{"formula": "B2 AuZn", "sg": "Pm-3m", "xc": "DFT-r2SCAN", "shear modulus [GPa]": 23, "Young's modulus [GPa]": 64}
{"formula": "orthorhombic LaNiCd", "sg": "Cmcm, no. 63", "xc": "DFT-r2SCAN", "volume [Å³ per atom]": 22.5}
{"formula": "Ti6GeN", "sg": "R-3m", "case": "(05-54) surface", "xc": "DFT-r2SCAN", "work function [eV]": 3.45}
{"formula": "orthorhombic SeO3", "sg": "Ama2, no. 40", "xc": "DFT-HSE06", "computed band gap [eV]": 3.83}